We ran r2SCAN molecular dynamics on one impact of a neutral 50 eV Ar atom on amorphous SiO₂ with 1.4 free OH groups per nm² (polar angle 30° from the surface normal, flight line 1.65 Å from O 0.6 Å down from the top and 1.90 Å from Si 1.2 Å down from the top, slab temperature 0 K, depth = distance below the highest host atom, negative if above) (remark: one trajectory, not a mean; a learned potential made the glass) and found that its projectile depth d(t = 348.5 fs) is -0.35 angstrom.
When one impact of a neutral 5 eV F atom on Si(100)-(2×1), with one F on each dimer atom (incident along the normal, aimed at a point 0.1 Å from the highest Si atom, on a line that passes 0.59 Å from F 1.5 Å above the top and 0.10 Å from Si at the top, slab at 0 K, depths below the host's highest atom, negative above it) is calculated with r2SCAN molecular dynamics (remark: one trajectory, not a mean), the projectile depth d(t = 1.2 fs) is -4.28 angstrom, the projectile depth d(t = 9.9 fs) is -3.65 angstrom, the projectile depth d(t = 18.8 fs) is -3.02 angstrom, the projectile depth d(t = 32.9 fs) is -2.48 angstrom, the projectile depth d(t = 48.7 fs) is -2.20 angstrom and the projectile depth d(t = 66.1 fs) is -1.70 angstrom.
When one impact of a neutral 25 eV Kr atom on Mo(110)(2×1)-O at half-monolayer coverage, threefold-hollow sites (along the surface normal, aiming point 0.1 Å from the uppermost Mo atom, trajectory missing O 1.1 Å above the top by 1.77 Å and O 1.1 Å above the top by 1.78 Å, 0 K slab, depth d > 0 below the host's highest atom, d < 0 above it) is calculated with r2SCAN molecular dynamics (remark: one trajectory, not a mean), the projectile depth d(t = 63.2 fs) is -1.62 angstrom, the projectile depth d(t = 87.2 fs) is -1.96 angstrom, the projectile depth d(t = 111.2 fs) is -2.39 angstrom, the projectile depth d(t = 135.2 fs) is -2.86 angstrom, the projectile depth d(t = 183.2 fs) is -3.90 angstrom and the projectile depth d(t = 207.2 fs) is -4.43 angstrom.
We ran r2SCAN molecular dynamics on one impact of a neutral 25 eV Ar atom on monolayer of WSe2 (incident along the normal, on a line that passes 0.51 Å from Se at the top and 1.48 Å from W 1.7 Å below the top, slab at 0 K, depths below the host's highest atom, negative above it) (remark: one trajectory, not a mean) and found that its projectile depth d(t = 42.4 fs) is -1.35 angstrom, its projectile depth d(t = 54.7 fs) is -1.72 angstrom, its projectile depth d(t = 66.8 fs) is -2.23 angstrom, its projectile depth d(t = 78.3 fs) is -2.78 angstrom, its projectile depth d(t = 89.5 fs) is -3.34 angstrom and its projectile depth d(t = 100.7 fs) is -3.90 angstrom.
When one impact of a neutral 25 eV Ar atom on (2×1)-reconstructed Si₀.₅Ge₀.₅(100) surface with every dimer atom capped by a single H (normal incidence at 0 K, aimed 0.1 Å off the highest Si, the path missing an H 1.4 Å above the top by 0.50 Å and a top-level Si by 0.10 Å, z measured downward from the host's highest atom, negative above it) is calculated with r2SCAN molecular dynamics (remark: one trajectory, not a mean), the projectile depth d(t = 1.2 fs) is -4.32 angstrom, the projectile depth d(t = 7.1 fs) is -3.67 angstrom, the projectile depth d(t = 13.1 fs) is -3.02 angstrom, the projectile depth d(t = 18.9 fs) is -2.41 angstrom, the projectile depth d(t = 25.5 fs) is -1.77 angstrom and the projectile depth d(t = 32.5 fs) is -1.21 angstrom.